Simulation summary

At the r²SCAN+rVV10//rev-vdW-DF2 level, the reaction Mo(acac)3(g) + 3/4 (CH3)2NNH2(g) → Mo(s) + 3/4 CH3NCH2(g) + 45/8 C2H4(g) + 3 CO2(g) + 3/4 HCN(g) (acac: acetylacetonate) (remark: this method missed its lab check, putting depositions too far uphill) shows a reaction energy (electronic) of 7.04 eV, a free energy change of the reaction at 200 °C, 1 bar of each gas of 0.16 eV, a free energy change of the reaction at 300 °C, 1 bar of each gas of -1.13 eV and a free energy change of the reaction at 400 °C, 1 bar of each gas of -2.41 eV. At the HSE06 ΔSCF on r²SCAN+rVV10 geometries level, a C atom (bonded to 3 H and N; one of 8 alike) of intact adsorbed Hf(NMe2)4 on amorphous InGaZnO4 with 6.9 OH per nm² (coverage 0.86 per nm²) (remark: its lab check passed, but had no case like this; one small patch, and a learned potential made the glass; the surface is metastable, as it has a lower form) shows a C 1s core ionization energy (relative to the vacuum level of the surface with no adsorbate, calibrated using one experimental peak) of 290.47 eV.